When monoclinic C6O3N6 (P2_1, no. 4) is calculated with r2SCAN+rVV10, the E_form is 0.30 eV per atom. We ran r2SCAN on Sc2CS (P63/mmc) (temperature: 300) and found that its four-phonon contribution to the total scattering rate of heat-carrying phonons at room temperature (BTE, r2SCAN) is 5.6 % and its phonon MFP at 50% of cumulative κL at room temperature from the Boltzmann transport equation with r2SCAN is 24.8 nm.